{"formula": "hcp Rb", "sg": "P63/mmc, No. 194", "xc": "MS2", "density of states within about 0.2 eV of the Fermi energy [states/eV per atom]": 0.882, "average band velocity magnitude at EF [10⁵ m/s]": 7.431}
{"formula": "Ba2LiAuAs2", "sg": "P-6m2", "case": "+2% biaxial strain in the (10-10) plane, other dimensions held", "xc": "LDA", "density of states within about 0.2 eV of the Fermi energy [states/eV per atom]": 0.028}